Computed values

r²SCAN predicts that pseudocubic Si<sub>3</sub>P<sub>4</sub> (P-43m) has a shortest Si–P distance of 2.27 Å.
r²SCAN predicts that orthorhombic Sr<sub>2</sub>ZnZrS<sub>5</sub> (Cmc2<sub>1</sub>) has a single-axis rms displacement u<sub>rms</sub> (Sr, 298 K) of 0.110 Å, a single-axis rms displacement u<sub>rms</sub> (Zn, 298 K) of 0.122 Å, a single-axis rms displacement u<sub>rms</sub> (Zr, 298 K) of 0.096 Å and a single-axis rms displacement u<sub>rms</sub> (S, 298 K) of 0.095 Å.
r²SCAN predicts that tetragonal sodium thioantimonate (remark: signs depend on the cell's orientation) has an electronic term of the EO tensor element r<sub>63</sub> of 3.06 pm/V and an electronic term of the EO tensor element r<sub>41</sub> of 3.10 pm/V.
HSE06 + SOC predicts that n-type conduction in rhombohedral LiSr<sub>3</sub>NbO<sub>6</sub> (R-3c) has an absolute Seebeck coefficient S(T = 600 K) at doping level N = 1e+18 cm⁻³ of -744 μV/K, an absolute Seebeck coefficient S(T = 600 K) at doping level N = 1e+19 cm⁻³ of -545 μV/K, an absolute Seebeck coefficient S(T = 600 K) at doping level N = 1e+20 cm⁻³ of -348 μV/K and an absolute Seebeck coefficient S(T = 600 K) at doping level N = 1e+21 cm⁻³ of -154 μV/K.
r2SCAN + SOC gives n-type conduction in tetragonal LaTeCl (P4/nmm) (remark: The undoped crystal's own electrons and holes change the coefficient by 10 μV/K or more up to 10¹⁸ per cm³ at 900 K, and the second set's often at heavier doping and lower temperature too. Those values hang on the gap, and on giving electrons and holes the same relaxation time. r2SCAN usually makes a gap too narrow. HSE06 gives these bands a gap of 0.89 eV) an absolute Seebeck coefficient S(T = 600 K) at doping level N = 1e+18 cm⁻³ of -484 μV/K, an absolute Seebeck coefficient S(T = 600 K) at doping level N = 1e+19 cm⁻³ of -291 μV/K and an absolute Seebeck coefficient S(T = 600 K) at doping level N = 1e+20 cm⁻³ of -118 μV/K.
r²SCAN gives α-yttrium pyrosilicate a mean onsite force constant of the yttrium atoms of 221 N/m, a mean onsite force constant of the silicon atoms of 735 N/m and a mean onsite force constant of the oxygen atoms of 301 N/m.
r2SCAN + SOC predicts that holes in YPtSb (F-43m) (remark: The undoped crystal's own electrons and holes change the coefficient by 10 μV/K or more up to 10¹⁸ per cm³ at 600 K and up to 10¹⁹ at 900 K, and the second set's often at heavier doping and lower temperature too. Those values hang on the gap, and on giving electrons and holes the same relaxation time. HSE06 gives these bands a gap of 0.58 eV) has a (S²σ/τ)_max at T = 900 K subject to abs(S) ≥ 100 μV/K of 21 ×10¹⁰ W/(m K² s).
r²SCAN gives monoclinic praseodymium pentaphosphide (P2<sub>1</sub>/m) (at 600 K) a v<sub>median</sub> of heat carriers along the axis of smallest κ of 1.6 km/s and a median lifetime of heat-carrying phonons along the direction of lowest thermal conductivity of 8.1 ps.
r²SCAN gives orthorhombic InAl<sub>2</sub>N<sub>3</sub> (Cmc2<sub>1</sub>) an elastic stiffness C11 of 343 GPa, an elastic stiffness C12 of 128 GPa, an elastic stiffness C13 of 102 GPa, an elastic stiffness C22 of 335 GPa, an elastic stiffness C23 of 103 GPa and an elastic stiffness C33 of 334 GPa.
HSE06 + SOC predicts that triclinic Li<sub>6</sub>Nb<sub>2</sub>O<sub>7</sub> (P-1) has an intrinsic Seebeck coefficient along the direction of highest electrical conductivity at 900 K of 445 μV/K, a thermopower S at 900 K (undoped, direction of second-highest electrical conductivity) of -789 μV/K and a Seebeck coefficient α without doping (third most conductive axis, T = 900 K) of -505 μV/K.
r²SCAN predicts that rhombohedral MgCdSe<sub>2</sub> (R3m) has a Kurtz–Perry effective second-harmonic generation coefficient d<sub>KP</sub> of 10.6 pm/V, a maximum second-order NLO coefficient d for co-polarized fundamental and SH waves of 14.7 pm/V and a Miller's delta of 0.142 pm/V.
r²SCAN predicts that double perovskite Sm<sub>2</sub>MgIrO<sub>6</sub> has an average phonon frequency of 335 cm-1, a Debye temperature θ<sub>D</sub> from the average phonon frequency of 643 K, a largest gap in the phonon spectrum of 37 cm-1, a zero-point energy of 62.3 meV/atom and a c<sub>V</sub>(298 K) of 0.320 J/g·K.
HSE06 + SOC gives p-type transport in rhombohedral SnSb<sub>2</sub>Te<sub>4</sub> (R-3m) an absolute Seebeck coefficient S(T = 300 K) at doping level N = 1e+18 cm⁻³ of 233 μV/K, an absolute Seebeck coefficient S(T = 300 K) at doping level N = 1e+19 cm⁻³ of 184 μV/K, an absolute Seebeck coefficient S(T = 300 K) at doping level N = 1e+20 cm⁻³ of 127 μV/K and an absolute Seebeck coefficient S(T = 300 K) at doping level N = 1e+21 cm⁻³ of 31 μV/K.
r2SCAN+rVV10 gives rhombohedral Sb<sub>2</sub>Se<sub>2</sub>S (R-3m) a formation enthalpy of -0.28 eV/atom.
r2SCAN+rVV10 gives CuIn3P2Te2 (P-4m2) (at 300 K) an upper cut-off frequency enclosing 50% of the integrated spectral thermal conductivity κ(ω) of 39 cm-1 and an upper cut-off frequency enclosing 90% of the integrated spectral thermal conductivity κ(ω) of 81 cm-1.
r2SCAN+rVV10 and r2SCAN predicts that orthorhombic HgCd<sub>2</sub>SeS<sub>2</sub> (Cmc2<sub>1</sub>) has an average ħω_LO of 25 meV.
r2SCAN + SOC predicts that p-type transport in CrB-type zirconium monosilicide (remark: The undoped crystal's own electrons and holes change the coefficient by 10 μV/K or more up to 10²¹ per cm³ at 300 K, up to 10²¹ at 600 K and up to 10²¹ at 900 K, and the second set's often at heavier doping and lower temperature too. Those values, of which some even have their sign reversed, hang on the overlap, and on giving electrons and holes the same relaxation time. HSE06 gives these bands no gap) has an absolute Seebeck coefficient S(T = 600 K) at doping level N = 1e+18 cm⁻³ of -23 μV/K, an absolute Seebeck coefficient S(T = 600 K) at doping level N = 1e+19 cm⁻³ of -23 μV/K, an absolute Seebeck coefficient S(T = 600 K) at doping level N = 1e+20 cm⁻³ of -23 μV/K and an absolute Seebeck coefficient S(T = 600 K) at doping level N = 1e+21 cm⁻³ of -23 μV/K.
r²SCAN predicts that orthorhombic ZnScAlO<sub>4</sub> (Imma) has a single-axis rms displacement u<sub>rms</sub> (Zn, 0 K) of 0.041 Å, a single-axis rms displacement u<sub>rms</sub> (Sc, 0 K) of 0.040 Å, a single-axis rms displacement u<sub>rms</sub> (Al, 0 K) of 0.044 Å and a single-axis rms displacement u<sub>rms</sub> (O, 0 K) of 0.051 Å.
r2SCAN+U predicts that tetragonal Rb<sub>2</sub>NaVOF<sub>5</sub> (I4mm) has a vibrational contribution to the free energy at 50 K of 46 meV/atom, a vibrational contribution to the free energy at 100 K of 43 meV/atom, a vibrational contribution to the free energy at 200 K of 28 meV/atom, a vibrational contribution to the free energy at 298 K of 3 meV/atom, a vibrational contribution to the free energy at 600 K of -113 meV/atom and a vibrational contribution to the free energy at 1000 K of -323 meV/atom.
r2SCAN+rVV10 predicts that h-ditungsten trinitride has a formation enthalpy of -0.24 eV/atom.
r²SCAN predicts that triclinic TaTeO<sub>5</sub> (P1) (remark: signs depend on the cell's orientation) has a piezo coefficient d21 of 5.9 pC/N, a piezo coefficient d22 of -7.0 pC/N, a piezo coefficient d23 of -2.8 pC/N, a piezo coefficient d24 of 10.3 pC/N, a piezo coefficient d25 of -8.0 pC/N and a piezo coefficient d26 of 6.3 pC/N.
r2SCAN + SOC predicts that p-type transport in monoclinic In(NH<sub>3</sub>)(NH<sub>2</sub>)F<sub>2</sub> (P2<sub>1</sub>/c) has an absolute Seebeck coefficient S(T = 600 K) at doping level N = 1e+18 cm⁻³ of 724 μV/K, an absolute Seebeck coefficient S(T = 600 K) at doping level N = 1e+19 cm⁻³ of 526 μV/K, an absolute Seebeck coefficient S(T = 600 K) at doping level N = 1e+20 cm⁻³ of 328 μV/K and an absolute Seebeck coefficient S(T = 600 K) at doping level N = 1e+21 cm⁻³ of 128 μV/K.
r²SCAN gives monoclinic Mg<sub>2</sub>TeO<sub>5</sub> (C2/c) a static dielectric constant of 9.9.
r2SCAN+U and HSE06 gives NaMnCl3 (R-3) a maximum polar LO phonon wavenumber of 279 cm-1.